Calculated properties

| crystal | symmetry | system | theory | shortest boron-copper distance [Å] |
|---|---|---|---|---|
| cubic Cu | Fm-3m, #225 | interstitial B paired with Ti substituting for Cu, 108-site supercell, 2.14 Å apart, sharing 4 host neighbours, B beside 5 Cu | DFT-r2SCAN | 1.90 |